formula  case  method  remark  Eth (thermochemical, 0 K) [eV]
ion-pair production in the gas phase (e + RuS2 → RuS⁺ + S⁻ + e)  -  B2GP-PLYP-D3(BJ)//ωB97X-D3(BJ)  not checked against measurements; a ground state's spin is unsure  10.37
the gas-phase dissociative electron attachment e⁻ + PH2Br → PH2⁻ + Br  -  ωB97M-V//ωB97X-D3(BJ)  not checked against measurements  1.48
electron-impact dissociative attachment of SbOCl3 gas forming SbOCl2 and Cl⁻  -  CCSD(T)//ωB97X-D3(BJ)  not checked against measurements  -0.67
gas-phase dissociative electron attachment e⁻ + Ru(dmbd)(CO) → Ru(CO)⁻ + dmbd  dmbd: 2,3-dimethylbutadiene  ωB97M-V//ωB97X-D3(BJ)  not checked against measurements  1.61
gas-phase ion-pair formation e⁻ + Ta(O)Me3 → Ta(O)Me2⁺ + CH3⁻ + e⁻  -  B2GP-PLYP-D3(BJ)//ωB97X-D3(BJ)  not checked against measurements  10.72
the gas-phase dissociative electron attachment e⁻ + C2F5Cl → CF3CFCl + F⁻  parent molecule: chloropentafluoroethane  r²SCAN-D4//ωB97X-D3(BJ)  not checked against measurements  1.52
gas-phase dissociative ionization e⁻ + AlBr3(OMe2) → AlBr3⁺ + Me2O + 2 e⁻  -  CCSD(T)//ωB97X-D3(BJ)  not checked against measurements  11.93
gas-phase ion-pair formation e⁻ + CF2CFCF2 → CF2=C=CF2⁺ + F⁻ + e⁻  parent molecule: pentafluoroallyl radical  ωB97M-V//ωB97X-D3(BJ)  not checked against measurements  9.48
the gas-phase dissociative ionization e⁻ + CH2=CF → CH2C⁺ + F + 2 e⁻  parent molecule: 1-fluorovinyl radical  CCSD(T)//ωB97X-D3(BJ)  not checked against measurements  15.15
gas-phase ion-pair formation e⁻ + AlMe(PH3) → Al(PH3)⁺ + CH3⁻ + e⁻  -  CCSD(T)//ωB97X-D3(BJ)  not checked against measurements  8.22
gas-phase ion-pair formation e⁻ + GeCl3(SMe) → GeCl2(SMe)⁺ + Cl⁻ + e⁻  -  ωB97M-V//ωB97X-D3(BJ)  not checked against measurements  7.84
the gas-phase dissociative electron attachment e⁻ + IrH(CO)2 → IrH(CO)⁻ + CO  -  r²SCAN-D4//ωB97X-D3(BJ)  not checked against measurements; includes a large, rough spin-orbit shift  0.36
process AlF(NH2)2(g) + e⁻ → Al(NH2)2(g) + F⁺(g) + 2e⁻  -  PBE0-D3(BJ)//ωB97X-D3(BJ)  not checked against measurements  24.04
gas-phase electron-impact dissociative ionization e + IrF2Cl → IrF2⁺ + Cl + 2e  -  PBE0-D3(BJ)//ωB97X-D3(BJ)  not checked against measurements  13.06
gas-phase dissociative electron attachment e⁻ + SnMe3(vinyl) → SnMe3 + C2H3⁻  -  B2GP-PLYP-D3(BJ)//ωB97X-D3(BJ)  not checked against measurements  2.72
the gas-phase dissociative ionization e⁻ + Hf(MeCp)(NMe2)3 → Hf(MeCp)(NMe2)2⁺ + NMe2 + 2 e⁻  -  r²SCAN-D4//ωB97X-D3(BJ)  not checked against measurements  8.85
electron-impact dissociative attachment of TaHF2 gas forming TaF2 and H⁻  -  PBE0-D3(BJ)//ωB97X-D3(BJ)  not checked against measurements; a ground state's spin is unsure  2.48
the gas-phase ion-pair formation e⁻ + MoMe(CO) → MoMe⁻ + CO⁺ + e⁻  -  ωB97M-V//ωB97X-D3(BJ)  not checked against measurements  14.55
gas-phase electron-impact dissociative ionization e + RuO2F → RuOF⁺ + O + 2e  -  ωB97M-V//ωB97X-D3(BJ)  not checked against measurements; unsure, as CCSD(T) disagrees  13.41
the gas-phase dissociative electron attachment e⁻ + Ru(CO)(PH3) → Ru(PH3)⁻ + CO  -  r²SCAN-D4//ωB97X-D3(BJ)  not checked against measurements; a ground state's spin is unsure  1.68
reaction NbOF3(g) + e⁻ → NbF3⁻(g) + O(g)  -  r²SCAN-D4//ωB97X-D3(BJ)  not checked against measurements; a ground state's spin is unsure  7.01
Ga⁺ + I + 2e⁻ channel of gas-phase GaI electron ionization  -  r²SCAN-D4//ωB97X-D3(BJ)  not checked against measurements  9.68
gas-phase dissociative electron attachment e⁻ + Hf(NH2)2(NMe2) → Hf(NH2)(NMe2)⁻ + NH2  -  B2GP-PLYP-D3(BJ)//ωB97X-D3(BJ)  not checked against measurements  4.25
gas-phase dissociative ionization e⁻ + ZrCl4(NHMe2) → ZrCl4⁺ + HNMe2 + 2 e⁻  -  ωB97M-V//ωB97X-D3(BJ)  not checked against measurements  12.41